DFT results

r2SCAN predicts that alpha-FeP4 [No. 14] has a net magnetization of 0.00 Bohr magnetons per atom. HISS predicts that ZnGaAsS [No. 160] has a computed HISS band gap of 2.33 eV and a computed smallest vertical gap relative to the band gap E_g, both from HISS of 0.00 eV.